Crystal, Symmetry, Method, Result
HfNZr4, C2/c, r2SCAN, average interband dielectric loss factor ε″ over the 800–2500 nm band 39
Ga2Pd8Sb, C2/m, r2SCAN, n(Pd 4d) per atom summed over filled states 9.3; Pd 4d-band center vs. EF (occupied states) -2.89 eV; n(Ga 4s) per atom summed over filled states 1.2; Ga 4s-band center vs. EF (occupied states) -7.15 eV; n(Ga 4p) per atom summed over filled states 2.0; Ga 4p-band center vs. EF (occupied states) -3.83 eV